formula	symmetry	case	theory	remark	result
K$_5$TlCd$_2$Ga$_2$Se$_8$	P2$_1$, monoclinic	temperature: 300	Boltzmann equation in PET-MAD, on a structure that the potential relaxed and DFT didn't	-	share of the lattice thermal conductivity that is tunnelling between modes at 300 K by the Boltzmann equation in a learned potential 66.71 %; share of the heat-carrying phonons' scattering that is by four-phonon collisions at 300 K by the Boltzmann equation in a learned potential 20.0 %; free path beyond which half of the heat is carried at 300 K by the Boltzmann equation in a learned potential 3.5 nm; lattice thermal conductivity along a at 300 K by the Boltzmann equation in a learned potential 0.22 W/(m K); lattice thermal conductivity along b at 300 K by the Boltzmann equation in a learned potential 0.32 W/(m K); lattice thermal conductivity along c at 300 K by the Boltzmann equation in a learned potential 0.19 W/(m K)
Tl$_2$TiTa$_2$WO$_{11}$ (011)	C2/c, monoclinic	-	r²SCAN	-	surface energy 0.67 J/m2
Hf$_2$Ni	I4/mcm, tetragonal	-	r²SCAN, quasi-harmonic to first order	-	mean linear thermal expansion at 300 K by r2SCAN 10.1 10⁻⁶/K; mean linear thermal expansion from 300 to 1000 K by r2SCAN 10.5 10⁻⁶/K; mean Grüneisen parameter at 300 K by r2SCAN 1.76; thermal pressure coefficient at 300 K by r2SCAN 4.08 MPa/K
Na$_2$NiTiO$_4$	P2/c, monoclinic	-	r²SCAN+U	-	largest atomic moment 1.68 μB; magnetisation 0.00 T; lead of parallel spins over the best other order -2 meV per magnetic atom
CuMg$_5$O$_6$	C2, monoclinic	-	r²SCAN+U	the magnetic order is undecided	magnetic moment 0.03 μB/atom
ZrSn2O6	Cmmm	-	HSE06	-	calculated least direct gap 3.56 eV; calculated band gap with spin-orbit coupling 3.57 eV
InGe$_2$Se	P3m1, trigonal	-	HSE06+D3	-	magnetic moment 0.00 μB/atom
LiCuO2	P21/c	-	Boltzmann equation in r²SCAN+U	-	share of the lattice thermal conductivity that is tunnelling between modes at 300 K by the Boltzmann equation in r2SCAN+U 10.63 %; ratio of the lattice thermal conductivity in r2SCAN+U at 300 K in the best direction to that in the worst 1.8; lattice thermal conductivity in r2SCAN+U at 300 K in the worst direction 3.32 W/(m K); mean width of the phonons, as a share of their frequency, in r2SCAN+U at 300 K 3.9 %; mean lattice thermal conductivity at 300 K by the Boltzmann equation in r2SCAN+U 4.37 W/(m K)